{"formula": "C₄H₄N₈", "sg": "P2₁/c, #14", "case": "at 4 GPa", "xc": "PBEsol+D3(BJ)", "remark": "doubtful", "directionally averaged hole effective mass (harmonic mean) [mₑ]": 2.152}
{"formula": "Pd2Pt6In", "sg": "Imm2", "case": "+1.5% biaxial strain in the (100) plane", "xc": "SevenNet-l3i5 (machine-learned potential)", "strain energy E_s [meV/atom]": 3.318, "mean in-plane stress σ_∥ (positive = tensile) [GPa]": 2.120}
{"formula": "Co₃Al₂", "sg": "R3̄m, #166", "case": "+0.8% uniaxial strain along [0001]", "xc": "DFT (r2SCAN)", "mean ε_trans [%]": -0.080}
{"formula": "TiNb₃W₃Al", "sg": "R3, #146", "case": "+1.5% uniaxial strain along [11-20]", "xc": "DFT-PBEsol", "density of states within about 0.2 eV of the Fermi energy [states/eV per atom]": 0.644, "strain energy E_s [meV/atom]": 2.884, "uniaxial normal stress (compression negative) [GPa]": 3.708}
{"formula": "ScAuLiAl", "sg": "F4̄3m, #216", "xc": "MACE-MPA-0 (machine-learned potential)", "formation energy [eV per atom]": -0.6}
{"formula": "La₃Pt₃InGaSn", "sg": "Pm, #6", "case": "-4.5% biaxial strain in the (100) plane", "xc": "hybrid DFT (HSE06)", "density of states within about 0.2 eV of the Fermi energy [states/eV per atom]": 0.449, "strain energy E_s [meV/atom]": 52.44, "mean in-plane stress σ_∥ (positive = tensile) [GPa]": -8.439}
{"formula": "Ta₄AlW₅", "sg": "P4/mmm, #123", "case": "+2.4% biaxial strain in the (100) plane", "xc": "r²SCAN+SOC", "density of states within about 0.2 eV of the Fermi energy [states/eV per atom]": 0.664}
{"formula": "La₄Ir₃Cu", "sg": "Pmm2, #25", "xc": "DFT (r2SCAN)", "unit-cell parameter a [Å]": 4.015, "cell parameter along the b axis [Å]": 4.361, "lattice parameter c [Å]": 11.06, "theoretical density [g/cm³]": 10.25, "average nearest-neighbor distance ⟨d_NN⟩ [Å]": 2.874}
{"formula": "C14H30Cl2N4O8", "sg": "P1", "xc": "M05-2X", "calculated minimum direct energy gap [eV]": 8.851}
{"formula": "ordered Ga₀.₂₅In₀.₂₅Al₀.₅N", "sg": "C2/m, #12", "case": "+0.75% uniaxial strain along [001]", "xc": "DFT (r2SCAN)", "mean atomic volume [Å³ per atom]": 10}
{"formula": "Ca₅Pb₄Al", "sg": "P4/mmm, #123", "xc": "r²SCAN+rVV10", "mean atomic volume [Å³ per atom]": 28}
{"formula": "lead(II) zirconate", "sg": "R3c, #161", "xc": "DFT (r2SCAN)", "median energy of optical excitations [eV]": 6.819}
{"formula": "TiSn₃S₆Se₂", "sg": "C2, #5", "xc": "DFT-PBEsol", "remark": "doubtful: the gap is so narrow that the bands may be crossed or inverted", "calculated band gap [eV]": 0.0}
{"formula": "ordered PbS₀.₂₅Se₀.₅Te₀.₂₅", "sg": "Cccm, #66", "xc": "DFT (r2SCAN)", "theoretical density [g/cm³]": 7.884, "average nearest-neighbor distance ⟨d_NN⟩ [Å]": 3.061, "unit-cell parameter a [Å]": 8.804, "cell parameter along the b axis [Å]": 12.45, "lattice parameter c [Å]": 8.810}
{"formula": "TiPt2SSe5", "sg": "P3m1", "case": "+3% biaxial strain in the (0001) plane", "xc": "rev-vdW-DF2", "mean atomic volume [Å³ per atom]": 21}
{"formula": "Cs₂USe₄", "sg": "I4/mmm, #139", "xc": "DFT (r2SCAN)", "formation energy [eV per atom]": -1.4}
{"formula": "NbCu₇", "sg": "Fm3̄m, #225", "xc": "HISS", "remark": "doubtful; without LO-TO splitting", "ω_max(Γ) [cm^-1]": 257}
{"formula": "C14 TaCo2", "sg": "P63/mmc", "case": "-1% biaxial strain in the (0001) plane", "xc": "DFT-PBEsol", "density of states within about 0.4 eV of the Fermi energy [states/eV per atom]": 1.411, "strain energy E_s [meV/atom]": 4.225, "mean in-plane stress σ_∥ (positive = tensile) [GPa]": -5.605}
{"formula": "Fe₉Co₂Ni", "sg": "P4/mmm, #123", "xc": "DFT-PBEsol", "density of states within about 0.4 eV of the Fermi energy [states/eV per atom]": 0.841, "spin polarisation near the Fermi level [%]": -19.45, "Voigt–Reuss–Hill shear modulus [GPa]": 99.77, "Young's modulus E in the Hill approximation [GPa]": 258.4, "C11 [GPa]": 356.9, "C12 [GPa]": 92.27}
{"formula": "MnAu₅", "sg": "Cmmm, #65", "xc": "DFT (LDA)", "calculated band gap [eV]": 0.0}
{"formula": "Ag₂MnSnS₄", "sg": "I4̄, #82", "xc": "DFT-PBEsol", "unit-cell parameter a [Å]": 5.699, "lattice parameter c [Å]": 11.09, "theoretical density [g/cm³]": 4.772, "average nearest-neighbor distance ⟨d_NN⟩ [Å]": 2.396, "experimental value": "Ag2MnSnS4 (orthorhombic): density = 4.55 g/cm³ (calculated from X-ray cell)"}
{"formula": "CaMgTi₄O₈", "sg": "Amm2, #38", "xc": "hybrid DFT (HSE06)", "formation energy [eV per atom]": -3.0}
{"formula": "Ti₆C₃N", "sg": "C2, #5", "xc": "SOGGA", "density of states within about 0.2 eV of the Fermi energy [states/eV per atom]": 0.487}
{"formula": "C₆H₄ClNO", "sg": "P2₁, #4", "case": "at 0.5 GPa", "xc": "rVV10", "remark": "doubtful: it relaxed to a cell whose proportions differ from the given one's by over 8%", "directionally averaged hole effective mass (harmonic mean) [mₑ]": 2.264}
{"formula": "Ru₂Hf₂C₃", "sg": "C2/m, #12", "xc": "DFT (r2SCAN)", "minimum distance from Hf to its nearest neighbors [Å]": 2.254, "largest Hf–ligand distance in the first coordination shell [Å]": 2.312}
{"formula": "Ba2Au2Zn", "sg": "C2/m", "xc": "DFT-PBEsol", "mean atomic volume [Å³ per atom]": 29}
{"formula": "Ag₅CoSn₂", "sg": "R3m, #160", "xc": "PET-OMat-S (machine-learned potential)", "remark": "without LO-TO splitting", "ω_max(Γ) [cm^-1]": 152}
{"formula": "SnCu2SbBi2", "sg": "Cm", "xc": "AM05", "remark": "doubtful: it includes the strain energy of another functional's geometry", "formation energy [eV per atom]": 0.1}
{"formula": "Ta2Nb3Ti2", "sg": "R-3m", "xc": "rVV10", "density of states within about 0.2 eV of the Fermi energy [states/eV per atom]": 1.794, "Voigt–Reuss–Hill shear modulus [GPa]": 32.34, "Young's modulus E in the Hill approximation [GPa]": 90.81, "C11 [GPa]": 203.3, "C12 [GPa]": 134.2, "C13 [GPa]": 135.5}
{"formula": "TaOF₂", "sg": "P4/mmm, #123", "xc": "MACE-MPA-0 (machine-learned potential)", "Voigt–Reuss–Hill shear modulus [GPa]": 31.57, "Young's modulus E in the Hill approximation [GPa]": 86.68, "C11 [GPa]": 219.8, "C12 [GPa]": 8.64, "C13 [GPa]": 53.17, "C33 [GPa]": 426.9}
{"formula": "Zr₂IrCo", "sg": "P4/mmm, #123", "xc": "PET-OMat-S (machine-learned potential)", "lowest ω_opt(Γ) (< 0 if imaginary) [cm^-1]": 89.75}
{"formula": "ordered Mg₀.₄Zn₀.₆S", "sg": "I4̄m2, #119", "xc": "hybrid DFT (HSE06)", "mean atomic volume [Å³ per atom]": 21}